Calculated properties

[DFT (r2SCAN)] Ca2Al3Si4 (Cmc21), (1 0 1) surface, terminated by Ca over Si and, on the other side, terminated by Ca over Al2Si2: average surface formation energy = 0.71 J m-2, average isotropic surface stress (positive = tensile) = 1.2 N/m
[r2SCAN+rVV10] ZnMnAl4Se8 (P-4), (1 0 0) surface, terminated by Se over Se (out of 3 Se) and ZnAl2 and, on the other side, terminated by 2 Se (out of 3 Se) over MnAl2: average surface formation energy = 0.72 J m-2, energy of filled surface states above the top of the valence band = 0.90 eV, average isotropic surface stress (positive = tensile) = 0.1 N/m
[DFT (r2SCAN)] BaPr2MnS5 (I4/mcm), (0 0 1) surface, terminated by half a plane of S over BaMn and, on the other side, terminated by half a plane of S over Pr2S: average surface formation energy = 0.79 J m-2, average isotropic surface stress (positive = tensile) = -0.1 N/m
[DFT (r2SCAN)] BaNiSn3 (I4mm), (0 0 1) surface, terminated by Ba over Sn and, on the other side, terminated by Ni over 2 Sn: average surface formation energy = 0.75 J m-2, average isotropic surface stress (positive = tensile) = -0.2 N/m
[DFT (r2SCAN)] Ba2IrPtZn6 (Fm-3m), (1 1 1) surface, terminated by Pt over BaZn3 and, on the other side, terminated by BaZn3 over Ir: average surface formation energy = 1.03 J m-2, average isotropic surface stress (positive = tensile) = 0.5 N/m
[DFT (r2SCAN)] PdAuZn2 (P4/mmm), (0 0 1) surface, terminated by Zn over Pd and, on the other side, terminated by Au over Zn: average surface formation energy = 1.20 J m-2, average isotropic surface stress (positive = tensile) = 1.9 N/m
[DFT (r2SCAN)] LaZn4 (Cmcm), (001) surface, ending in 2 Zn over LaZn2 and, on the other side, ending in LaZn2 over 2 Zn: average surface formation energy = 1.17 J m-2, average isotropic surface stress (positive = tensile) = 0.5 N/m
[DFT (r2SCAN)] Al4CON2 (I-42m), (1 1 0) surface, terminated by Al2CO over Al2N2 and, on the other side, terminated by Al2N2 over Al2CO: average surface formation energy = 2.26 J m-2, energy of filled surface states above the top of the valence band = 0.62 eV, average isotropic surface stress (positive = tensile) = -0.5 N/m
[r2SCAN+rVV10] BiInS2 (R-3m), (0001) surface, ending in S over In and, on the other side, ending in Bi over S: average surface formation energy = 0.82 J m-2, average isotropic surface stress (positive = tensile) = 0.0 N/m
[DFT (r2SCAN)] Ba3InGaSn2 (Imm2), (0 1 1) surface, terminated by Ba over Sn and Ga and, on the other side, terminated by Ba over Ba and Sn: average surface formation energy = 0.72 J m-2, average isotropic surface stress (positive = tensile) = 0.3 N/m
[DFT (r2SCAN)] Y5Pd4Si6 (Immm), (0 1 1) surface, terminated by Pd over Si and, on the other side, terminated by YSi over Y: average surface formation energy = 1.43 J m-2, average isotropic surface stress (positive = tensile) = 0.5 N/m
[DFT (r2SCAN)] Zr6FeAl2 (P-62m), (0001) surface, terminated by Zr3Fe over Zr3Al2 and, on the other side, terminated by Zr3Al2 over Zr3Fe: average surface formation energy = 1.79 J m-2, average isotropic surface stress (positive = tensile) = 1.7 N/m